Computed values

[GGA-PBEsol] ordered Sc₀.₅In₀.₅ZrN₂ (Cmmm, No. 65): bulk resistivity at room temperature = 20.7 uOhm cm
[GGA-PBEsol] RhZnF₆ (R-3, No. 148): softest optical mode frequency at q = 0 (negative if unstable) = 126.6 cm^-1